DFT results

| Compound | Space group | Functional | Remark | Enthalpy of formation [eV atom⁻¹] |
|---|---|---|---|---|
| C3 Pb2 Si3 | Pm | r²SCAN | - | 0.33 |
| Ba4 Ge3 Hf1 O12 | P4/mmm | GGA-PBEsol | - | -2.56 |
| Ge2 Pb1 Si1 | C2/m | GGA-PBEsol | - | 0.21 |
| Cu1 W7 | C2/m | GGA-PBEsol | - | 0.18 |
| Hf1 Zn1 | P4/nmm | MACE-MPA-0 (machine-learned potential) | - | -0.14 |
| TaIn2F8 | C2/m | rev-vdW-DF2 | - | -2.71 |
| Br4 Cl2 Lu1 Rb3 | P-1 | LDA | - | -2.16 |
| Mo5 Ta3 | P-4m2 | r2SCAN+SOC | - | -0.12 |
| Ga1 Na1 Se2 | R-3m | r²SCAN | - | -0.88 |
| As2 S2 Se1 | R3m | r2SCAN+rVV10 | - | -0.13 |
| Na1 Sc1 Se1 Te1 | R3m | PET-MAD-S 1.6+D3(BJ) (machine-learned potential) | - | -1.66 |
| Cr1 Ni4 Pd1 | F-43m | PET-OMat-S (machine-learned potential) | not the ground state | 0.08 |
| As1 Ba1 Mo1 O6 | P312 | GGA-PBEsol | doubtful | -2.06 |
| Pd2NiGe4 | R-3m | HSE | - | -0.30 |
| At1 I1 Pb1 | Cm | rev-vdW-DF2 | doubtful: it includes the strain energy of another functional's geometry | -0.82 |
| YCuS2 | P-421m | GGA-PBEsol | - | -1.39 |